First-principles data

Compound, Space group, Method, Sc-site Vzz [×10²¹ V/m²], Scandium electric field gradient (EFG) asymmetry parameter, Sc quadrupolar coupling magnitude [MHz], Frequency of the uppermost Sc NQR line [MHz], Ta-site Vzz [×10²¹ V/m²], Tantalum electric field gradient (EFG) asymmetry parameter
tetragonal scandium tantalum niobium oxide (ScTaNbO6), "P4_2nm, no. 102", r2SCAN meta-GGA, 2.56, 0.91, 13.6, 2.66, 15.5, 0.22